product complex for the gas-phase ligand-exchange reaction Nb(CH3O)5 + Si2H6 → NbH(CH3O)4 + CH3OSiH2SiH3, singlet state by ωB97X-D3(BJ) => Nb-O bond length (bond that breaks during the reaction) 2.27 Å, Mayer bond order for the niobium–oxygen bond that undergoes cleavage in the reaction 0.24, Si-H bond length (bond that breaks during the reaction) 4.12 Å, Mayer bond order for the silicon–hydrogen bond that undergoes cleavage in the reaction 0.00, Nb-H bond distance (bond that forms during the reaction) 1.76 Å, MBO of the Nb–H bond that forms in the reaction 0.94
transition state in the aqueous cleavage of the Nb-O bond of NbO(OH)2-ONbO(OH)2 (a cluster model of Nb2O5) by water, 3 further explicit waters, in pure water, hydrolysis; at this point: Nb-O breaks by B3LYP-D4/C-PCM => r(Nb–O_leaving) 2.961 Å, imaginary frequency magnitude 59 cm⁻¹
gaseous Nb(O)Me3, name: trimethyloxoniobium by ωB97X-D3(BJ) => distance between Nb and O 1.685 Å, r(Nb-C) (center to ligand) 2.149 Å, bond angle ∠(C–Nb–C) 111 °, smallest ∠(C–Nb–O) 107 °, largest ∠C–Nb–O 108 °
gaseous Nb(OH)4, name: tetrahydroxoniobium by ωB97X-D3(BJ) => r(Nb-O) (center to ligand) 1.912 Å, minimum O-Nb-O angle 99 °, largest O–Nb–O bond angle 130 °